Computed values

Task: estimate the HSE06 hybrid DFT result for Si on Ga's site with added H near the interface of Si3N4 on the polar faces of GaN (0.8 Å deep in GaN, interface 1, Ga-face (0001) GaN/Si3N4) (remark: one site in one model; its depth differs with its charge; this method missed its lab check).
Answer: E(+2/0) − EV, with EV of GaN 2.73 eV